Crystal  Symmetry  System  Theory  Remark  a<sub>iso</sub>(⁹¹Zr) [MHz]
monoclinic zirconium(IV) oxide  P2<sub>1</sub>/c  defect pair of an Y-on-Zr substitution and a Cl-on-O substitution, charge +1, spin 1/2, on the O site with 3 Zr at a mean 2.09 Å, about C1 symmetry, nucleus: Zr with 7 O at 2.04 to 2.28 Å, 2.21 Å from the atom with the most spin  DD-PBE0 on HSE06 geometries  this charge is never the stable one; the isotropic part is numerically unsure by about 3 MHz; the isotropic part lacks core polarization  6.42